DFT results

one adsorbed iridium atom at a step with a triangular microfacet (B type) on the (111) surface of platinum; DFT (PBEsol) (remark: functionals disagree on its spin); energy at the step's foot relative to the terrace: -1.258 eV
a single Ir adatom at a close-packed step of Au(100); r²SCAN+rVV10 (remark: the adatom is metastable, as it's lower once it enters or rearranges the surface; functionals disagree on its spin); energy at the step's foot relative to the terrace: -0.249 eV